monoclinic HfO2 (P21/c), W on Hf's site next to a vacancy of O, charge -1, spin 3/2, on the O site with 3 Hf at a mean 2.08 Å, about C1 symmetry, nucleus: W with 5 O at 2.02 to 2.68 Å, part of the defect and with the most spin / PBEsol on HSE06 geometries / Voronoi spin population of the atom: 1.955 electrons
4H-SiC, Ti substituting for Si paired with a C interstitial (Ti_Si–C_i), 4H polytype, charge +1, spin 1/2, on the quasi-cubic site of Si, about Cs symmetry, nucleus: Si with 4 C at 1.84 to 1.89 Å, 3.26 Å from the atom with the most spin, mean of 2 alike / HSE06 hybrid DFT (remark: this charge is never the stable one) / Voronoi spin population of the atom: 0.003 electrons / s-projected spin magnetization within the atom's PAW sphere: 0.001 electrons / integrated p spin density inside the atomic PAW sphere: 0.001 electrons